Crystal & System & Functional & Bond length from Ru to the ligand's alcohol O [Å] & Length of the bond between Ru and the carboxyl O of the ligand [Å] & Shortest Ru–O(water) distance [Å] & Longest Ru–water bond distance [Å] \\
\hline
aqueous [Ru(C4H5O6)(H2O)4]²⁺ & octahedral, doublet, ligand bound by 1 alcohol O and 1 carboxyl O, protonated at alcohol O and carboxyl O ×2; ligand, in any protonation state: L-tartrate & B3LYP-D4/C-PCM with no outer waters & 1.923 & 2.080 & 2.055 & 2.108 \\